Calculated properties

Hf2V2C3N [R-3m] by HISS → volume 10.3 Å³/atom
Zr2PdCu [P4/mmm], -1% strain applied along the [110] axis by DFT (r2SCAN) → volume 17.9 Å³/atom